DFT results

| Formula | Symmetry | Functional | V/N [Å^3/atom] |
|---|---|---|---|
| Bi<sub>2</sub>GaSnTe<sub>6</sub> | P2<sub>1</sub>/m | r²SCAN+rVV10 | 33.5 |